DFT results

Within DFT (r2SCAN), orthorhombic ZnAg₄S₃ [Pca2₁, no. 29] is found to have a calculated lowest direct bandgap of 0.80 eV.